WC gives Ti4CN3 [P4/mmm, No. 123] a density of states within about 0.2 eV of the Fermi energy of 0.379 states/eV per atom.
DFT-PBE gives the (100) surface of Co3Ag [Pmmn] (6.2 Å film) a density of states within about 0.2 eV of the Fermi energy of 0.996 states/eV per atom, a spin polarisation of the electronic states near the Fermi level of -69.21 % and a maximum spin magnetic moment on a single atom of 1.780 Bohr magnetons.
LDA (VWN) predicts that Cu2ZrP2 [P-3m1, No. 164] has a density of states within about 0.2 eV of the Fermi energy of 0.145 states/eV per atom.
WC gives MgPtO2 [R-3m, No. 166] a density of states within about 0.2 eV of the Fermi energy of 0.900 states/eV per atom and a mean magnitude of the group velocity on the Fermi surface of 2.677 10⁵ m/s.
DFT-PBEsol predicts that the (001) face of ZrNbP [Pnma, No. 62] (t_film = 8.2 Å) has a density of states within about 0.2 eV of the Fermi energy of 0.582 states/eV per atom.
r2SCAN+rVV10 predicts that the (010) surface of TiMo2 [Fmmm] (11.4 Å film) has a density of states within about 0.2 eV of the Fermi energy of 1.013 states/eV per atom.
DFT-PBEsol predicts that the (110) face of tetra-auricupride (AuCu) (t_film = 4.0 Å) has a density of states within about 0.2 eV of the Fermi energy of 0.301 states/eV per atom.
DFT-PBEsol gives the (001) face of Au [I4/mmm, No. 139] (t_film = 5.7 Å) (remark: doubtful) a density of states within about 0.2 eV of the Fermi energy of 0.317 states/eV per atom.
DFT-PBEsol predicts that the (010) face of Ru3Al [Immm, No. 71] (t_film = 6.5 Å) has a density of states within about 0.2 eV of the Fermi energy of 1.021 states/eV per atom.
DFT-PBE gives the (10-10) face of PdNi2 [P-3m1, No. 164] (t_film = 9.1 Å) (remark: doubtful) a density of states within about 0.2 eV of the Fermi energy of 1.623 states/eV per atom and a maximum spin magnetic moment on a single atom of 0.838 Bohr magnetons.
DFT (r2SCAN) gives ordered NiGe0.5Si0.5 [Pmm2, No. 25] a density of states within about 0.2 eV of the Fermi energy of 0.300 states/eV per atom and a mean magnitude of the group velocity on the Fermi surface of 6.051 10⁵ m/s.
DFT-PBEsol gives the (11-20) face of NiCo2SiGe [P3m1, No. 156] (t_film = 5.7 Å) a density of states within about 0.2 eV of the Fermi energy of 1.010 states/eV per atom.
DFT (r2SCAN) gives the (100) surface of MnP-type CrP [Pnma] (10.6 Å film) (remark: doubtful) a density of states within about 0.2 eV of the Fermi energy of 0.872 states/eV per atom.
PW91 gives the (100) face of B11 TiCu (t_film = 7.8 Å) a density of states within about 0.2 eV of the Fermi energy of 0.972 states/eV per atom.
DFT (LDA) predicts that the (001) face of CuAu2 [C2/c, No. 15] (t_film = 11.4 Å) has a density of states within about 0.2 eV of the Fermi energy of 0.302 states/eV per atom.
DFT-PBEsol predicts that the (001) face of GaAl2As3 [Immm, No. 71] (t_film = 22.4 Å) has a density of states within about 0.2 eV of the Fermi energy of 0.459 states/eV per atom.
DFT-PBEsol gives an ultrathin sheet of HfSeTe [P3m1, No. 156] (2L) a density of states within about 0.2 eV of the Fermi energy of 0.228 states/eV per atom.
DFT (r2SCAN) gives the (100) face of ordered Ta0.5Nb0.5Ru [P2/m, No. 10] (t_film = 9.0 Å) a density of states within about 0.2 eV of the Fermi energy of 0.509 states/eV per atom.
DFT-PBEsol gives the (100) face of TlInBi2 [Pmma, No. 51] (t_film = 9.7 Å) (remark: doubtful) a density of states within about 0.2 eV of the Fermi energy of 0.420 states/eV per atom.
DFT (r2SCAN) predicts that the (001) face of Zr2AlN3 [I4/mmm, No. 139] (t_film = 6.7 Å) has a density of states within about 0.2 eV of the Fermi energy of 0.340 states/eV per atom.
optB88-vdW gives HfNiSi2 [Pmn2_1, No. 31] a density of states within about 0.2 eV of the Fermi energy of 0.272 states/eV per atom.
DFT-PBEsol gives AuCuSn2 [P-3m1, No. 164] a density of states within about 0.2 eV of the Fermi energy of 0.321 states/eV per atom and a mean magnitude of the group velocity on the Fermi surface of 11.34 10⁵ m/s.
DFT-PBEsol predicts that the (010) face of PdNiGe2 [Pmc2_1, No. 26] (t_film = 6.0 Å) has a density of states within about 0.2 eV of the Fermi energy of 0.586 states/eV per atom.
DFT (r2SCAN) gives the (110) face of LiIn [Pm-3m, No. 221] (t_film = 4.7 Å) a density of states within about 0.2 eV of the Fermi energy of 0.305 states/eV per atom.